DFT results

When the protonolysis channel of the gas-phase HfF₄ + (CH₃)₂NNH₂ reaction leading to Hf(CH₃N(CH₃)NH)F₃ + HF is calculated with ωB97X-D3(BJ), the Hf–F bond distance (reacting bond, first reactant) is 1.90 Å, the MBO of the reacting Hf–F bond in reactant 1 is 0.98, the atomic charge of Hf in the first reactant from Hirshfeld population analysis is 1.07 e, the reacting H-N bond distance in reactant 2 is 1.01 Å and the Mayer bond order (MBO) of the reactive H–N bond in the second reactant is 0.99.